Compound	Symmetry	System	Functional	Remark	Result
ScZrCu2Ga2	P-6m2	on the lattice of YZrCu2Ga2	DFT-PBEsol	-	electronic DOS in a window of about ±0.2 eV centered on the Fermi energy 0.752 states/eV per atom; Drude plasma energy ħω_p averaged over directions 2.950 eV; Drude ħω_p (ab-plane component) 2.896 eV; Drude plasma frequency for light polarized along c 3.057 eV; orientation-averaged ρλ product 14.23 10⁻¹⁶ Ω m²; bulk resistivity × MFP, basal plane 15.92 10⁻¹⁶ Ω m²
ZrTiC	Pmmn, #59	-	DFT-PBEsol	-	electronic DOS in a window of about ±0.2 eV centered on the Fermi energy 0.692 states/eV per atom; Drude plasma energy ħω_p averaged over directions 3.308 eV; orientation-averaged ρλ product 14.06 10⁻¹⁶ Ω m²
Cs2NaHgF6	Fm-3m	at 4 GPa	MS2	doubtful: the average over energy may be far from the value at the Fermi level itself, and can even change the other way	electronic DOS in a window of about ±0.2 eV centered on the Fermi energy 0.832 states/eV per atom
Zr2HfN3	Immm, #71	with the lattice vectors of Zr2NbN3	DFT (LDA)	-	electronic DOS in a window of about ±0.2 eV centered on the Fermi energy 0.316 states/eV per atom